Simulation summary

[r2SCAN+rVV10] Al₅P₃Se₃ (Pmm2, orthorhombic): mass per unit volume = 3.15 g cm⁻³, energy relative to the most stable decomposition products = 6 meV atom⁻¹, cohesion energy = 4.25 eV/atom
[DFT-r2SCAN] Ba₂Sr(PO₄)₂ (R3̄m, rhombohedral): mass per unit volume = 4.97 g cm⁻³, energy relative to the most stable decomposition products = 9 meV atom⁻¹, cohesion energy = 5.87 eV/atom
[DFT-r2SCAN] Fe₁₃Rh₃ (P4/mmm, tetragonal): mass per unit volume = 8.68 g cm⁻³, energy relative to the most stable decomposition products = 5 meV atom⁻¹, cohesion energy = 4.93 eV/atom, DOS at the Fermi level = 0.39 per eV per atom
[DFT-r2SCAN] AgIn₅S₈ (Pmma, orthorhombic), treated as non-magnetic: mass per unit volume = 4.82 g cm⁻³, cohesion energy = 3.48 eV/atom; vs measured: Ag0.5In2.5S4 (alloy, spinel, Fd-3m): density 4.92 g/cm³ (X-ray density)
[DFT-r2SCAN] NiPdSi₂ (Pmc2₁, orthorhombic): mass per unit volume = 6.88 g cm⁻³, energy relative to the most stable decomposition products = 31 meV atom⁻¹, DOS at the Fermi level = 0.25 per eV per atom
[DFT-r2SCAN] Rh2FeGa (I4/mmm): mass per unit volume = 10.25 g cm⁻³, energy relative to the most stable decomposition products = -30 meV atom⁻¹, cohesion energy = 5.15 eV/atom, DOS at the Fermi level = 0.49 per eV per atom
[DFT-r2SCAN] Ti₄TaRe (C2/m, monoclinic): mass per unit volume = 9.33 g cm⁻³, energy relative to the most stable decomposition products = 18 meV atom⁻¹, cohesion energy = 5.88 eV/atom, DOS at the Fermi level = 0.94 per eV per atom
[DFT-r2SCAN] MnGaAl (P4/nmm, tetragonal): mass per unit volume = 5.64 g cm⁻³, energy relative to the most stable decomposition products = 51 meV atom⁻¹, cohesion energy = 3.40 eV/atom, DOS at the Fermi level = 0.35 per eV per atom
[DFT-r2SCAN] KPO3 (Pnma): mass per unit volume = 2.43 g cm⁻³, energy relative to the most stable decomposition products = 13 meV atom⁻¹, cohesion energy = 4.99 eV/atom; vs measured: KPO3 (phase not stated): density 2.45 g/cm³ (293 K)
[DFT-PBEsol] Sr₂Nb₅O₉ (P4/mmm, tetragonal): mass per unit volume = 6.37 g cm⁻³, energy relative to the most stable decomposition products = 41 meV atom⁻¹, DOS at the Fermi level = 0.17 per eV per atom
[DFT-r2SCAN] LaRuSi2 (P21/m): mass per unit volume = 6.42 g cm⁻³, energy relative to the most stable decomposition products = -25 meV atom⁻¹, cohesion energy = 5.77 eV/atom, DOS at the Fermi level = 0.42 per eV per atom
[DFT-r2SCAN] Ag₂InGaTe₂Se₂ (C2, monoclinic): mass per unit volume = 5.76 g cm⁻³, energy relative to the most stable decomposition products = 24 meV atom⁻¹, cohesion energy = 3.01 eV/atom
[DFT-PBEsol] YRhGa (Pnma, orthorhombic): mass per unit volume = 7.88 g cm⁻³, energy relative to the most stable decomposition products = -48 meV atom⁻¹, DOS at the Fermi level = 0.60 per eV per atom
[DFT-r2SCAN] Pr₂RhB₁₀ (Pbam, orthorhombic): mass per unit volume = 5.89 g cm⁻³, energy relative to the most stable decomposition products = -27 meV atom⁻¹, DOS at the Fermi level = 0.16 per eV per atom
[DFT-r2SCAN] LiAg2Cl3 (P-3m1): mass per unit volume = 4.56 g cm⁻³, energy relative to the most stable decomposition products = 15 meV atom⁻¹, cohesion energy = 2.97 eV/atom
[DFT-r2SCAN] Lu₅Pt₄ (Pnma, orthorhombic): mass per unit volume = 14.22 g cm⁻³, energy relative to the most stable decomposition products = -4 meV atom⁻¹, cohesion energy = 6.21 eV/atom, DOS at the Fermi level = 0.56 per eV per atom
[DFT-r2SCAN] Ba₃PbCl₄F₄ (P4mm, tetragonal): mass per unit volume = 5.10 g cm⁻³, energy relative to the most stable decomposition products = 5 meV atom⁻¹, cohesion energy = 4.68 eV/atom
[DFT-r2SCAN] LaBi₂O₄Cl (P4/mmm, tetragonal): mass per unit volume = 7.62 g cm⁻³, energy relative to the most stable decomposition products = -34 meV atom⁻¹, cohesion energy = 4.82 eV/atom
[DFT-r2SCAN] LiGaO₂ (P4/nmm, tetragonal): mass per unit volume = 4.73 g cm⁻³, cohesion energy = 4.46 eV/atom; vs measured: LiGaO2 (orthorhombic, Pna21): density 4.175 g/cm³
[DFT-r2SCAN] CsBrF6 (R-3): mass per unit volume = 3.78 g cm⁻³, energy relative to the most stable decomposition products = -68 meV atom⁻¹, cohesion energy = 2.50 eV/atom
[DFT-r2SCAN] FeIr8 (I4/mmm): mass per unit volume = 20.98 g cm⁻³, energy relative to the most stable decomposition products = 38 meV atom⁻¹, cohesion energy = 6.88 eV/atom, DOS at the Fermi level = 0.87 per eV per atom
[DFT-PBEsol] Nb₅Pd₄P₄ (I4/m, tetragonal): mass per unit volume = 8.82 g cm⁻³, energy relative to the most stable decomposition products = -1 meV atom⁻¹, DOS at the Fermi level = 0.45 per eV per atom
[DFT-r2SCAN] Cu₂GeSe₂S (Cmc2₁, orthorhombic): mass per unit volume = 5.29 g cm⁻³, energy relative to the most stable decomposition products = 34 meV atom⁻¹, cohesion energy = 3.59 eV/atom
[DFT-r2SCAN] La₄Ni₃Ge (Pmm2, orthorhombic): mass per unit volume = 7.07 g cm⁻³, energy relative to the most stable decomposition products = 43 meV atom⁻¹, cohesion energy = 4.63 eV/atom, DOS at the Fermi level = 0.77 per eV per atom
[DFT-r2SCAN] K₃NaRu₂O₈ (P3̄m1, trigonal): mass per unit volume = 3.38 g cm⁻³, energy relative to the most stable decomposition products = 26 meV atom⁻¹, cohesion energy = 4.24 eV/atom
[DFT-r2SCAN] SrY₂F₈ (C2/m, monoclinic): mass per unit volume = 4.78 g cm⁻³, energy relative to the most stable decomposition products = 22 meV atom⁻¹, cohesion energy = 5.96 eV/atom
[r2SCAN+rVV10] VRe₂O₉ (P4/ncc, tetragonal): mass per unit volume = 6.02 g cm⁻³, energy relative to the most stable decomposition products = 17 meV atom⁻¹, cohesion energy = 5.80 eV/atom
[DFT-r2SCAN] Co₂(AsO₄)Cl (P4/nmm, tetragonal): mass per unit volume = 4.87 g cm⁻³, energy relative to the most stable decomposition products = 55 meV atom⁻¹, cohesion energy = 4.31 eV/atom
[DFT-r2SCAN] CaMg2Ni9 (R-3m): mass per unit volume = 6.54 g cm⁻³, energy relative to the most stable decomposition products = -2 meV atom⁻¹, cohesion energy = 4.07 eV/atom, DOS at the Fermi level = 0.75 per eV per atom
[DFT-r2SCAN] Ba₂Sb₂O₇ (Imma, orthorhombic): mass per unit volume = 6.402 g cm⁻³, energy relative to the most stable decomposition products = 19 meV atom⁻¹, cohesion energy = 4.85 eV/atom
[DFT-r2SCAN] SrGa₄O₇ (C2/c, monoclinic): mass per unit volume = 4.65 g cm⁻³, energy relative to the most stable decomposition products = 4 meV atom⁻¹, cohesion energy = 5.06 eV/atom
[DFT-r2SCAN] cubic perovskite SrTiO₃: mass per unit volume = 5.11 g cm⁻³, energy relative to the most stable decomposition products = -46 meV atom⁻¹, cohesion energy = 6.45 eV/atom; vs measured: density 5.123 g/cm³ (298 K)